{"formula": "monteponite (CdO)", "case": "(001) facet, 11.8 Å thin film", "xc": "PBEsol+SOC", "density of states within about 0.2 eV of the Fermi energy [states/eV per atom]": 0.194}
{"formula": "Ge2As2Te5", "sg": "P-3m1", "case": "Sn substituting for Ge, 25% Sn", "xc": "DFT-HSE06", "calculated widest band gap in the vicinity of the Fermi level [eV]": 0.322, "calculated E_LUMO − E_HOMO [eV]": 0.322}
{"formula": "VPtSSe3", "sg": "Cm", "case": "sheet, 2 layers", "xc": "rVV10", "cleaving energy [J/m²]": 0.5}
{"formula": "Hf3Zr3Ti2N8", "sg": "Cm", "case": "neutral N vacancy (next to 4 Hf, 1 Ti and 1 Zr), 48-atom cell, from the pure elements", "xc": "PET-MAD-S 1.6 (machine-learned potential)", "ΔEf [eV]": 3.3}